DFT results

formula & symmetry & system & method & remark & result \\
\hline
Li4Zr2SiGeO10 & P-4m2 & - & MACE-MPA-0 (machine-learned potential) & without LO-TO splitting & highest optical phonon frequency at Γ 885 cm^-1 \\
CaVS3 & P4mm & spins ferromagnetic & DFT-PBE & - & maximum atom-resolved spin moment 1.049 μ_B \\
Zn5S2Se3 & I-4m2 & +0.5% biaxial strain in the (100) plane & DFT-PBE & - & c-axis lattice parameter 28.22 Å; crystal density 4.668 g cm⁻³; average distance from each atom to its closest neighbor 2.421 Å; minimum first-shell distance around S 2.386 Å; longest S–X distance (X = first-shell neighbor) 2.392 Å; strain component in the direction normal to (100) -0.349 % \\
I$_{6}$Na$_{3}$Sc & Fm-3m, no. 225 & at a pressure of 4.5 GPa & hybrid DFT (HSE06) & - & calculated energy gap 3.09 eV \\